Calculated properties

formula; symmetry; case; method; remark; ΔEf [eV]
tetragonal Fe3PtPdNi3 intermetallic; P4mm, #99; Pt(Pd)^{0} defect, pure-element reservoirs, 32-atom supercell; r2SCAN meta-GGA; -; -0.6
trigonal ordered Si0.5Ge0.25Sn0.25; P3m1, #156; V(Ge)^{0} defect (next to 1 Si and 3 Sn), pure-element reservoirs, 36-atom supercell; MACE-MPA-0 (machine-learned potential); -; 0.9
orthorhombic plutonium(III) iodide (PuI3); Cmcm, #63; V(Pu)^{0} defect, 24-atom host supercell, Pu-rich regime; SevenNet-l3i5 (machine-learned potential); doubtful: it includes the strain energy of another functional's geometry; 5.3
rhombohedral zinc indium aluminum oxide Zn2In3AlO8; R-3m, #166; Al(Zn)^{0} defect, pure-element reservoirs, 28-atom supercell; MACE-MPA-0+D3(BJ) (machine-learned potential); -; -2.2
orthorhombic ordered Hf0.25Ti0.75Si; Pmc21, #26; V(Si)^{0} defect (next to 2 Hf, 2 Si and 5 Ti), pure-element reservoirs, 32-atom supercell; r²SCAN+SOC; doubtful: it includes the strain energy of another functional's geometry; 2.8
hexagonal LaRhGa intermetallic; P63/mmc, #194; V(La)^{0} defect, pure-element reservoirs, 24-atom supercell; r2SCAN meta-GGA; -; 3.8
monoclinic Nb5W2Mo5 intermetallic; C2/m, #12; V(Mo)^{0} defect (next to 2 Mo and 6 Nb), pure-element reservoirs, 36-atom supercell; optB88-vdW; doubtful: it includes the strain energy of another functional's geometry; 3.2
monoclinic Al3As2P; C2, #5; V(Al)^{0} defect (site 3 of 3), pure-element reservoirs, 48-atom supercell; DFT-LDA; doubtful: it includes the strain energy of another functional's geometry; 4.6
hexagonal LaYSc6 intermetallic; P-6m2, #187; V(Sc)^{0} defect (site 2 of 2), pure-element reservoirs, 24-atom supercell; HSE06 hybrid DFT; doubtful: it includes the strain energy of another functional's geometry; 1.3
monoclinic cadmium zinc tin oxide Cd3ZnSn2O8; Pm, #6; V(Sn)^{0} defect (site 2 of 2), pure-element reservoirs, 28-atom supercell; r2SCAN meta-GGA; -; 11.3
Sr3FeCu2O9; P-3; neutral Cu vacancy, 45-atom cell, from the pure elements; DFT (PBEsol); -; 3.6
Nb2MoAlC2; P3m1; neutral Al vacancy (next to 6 Al and 6 Nb), 48-atom cell, from the pure elements; SevenNet-0 (machine-learned potential); -; 2.4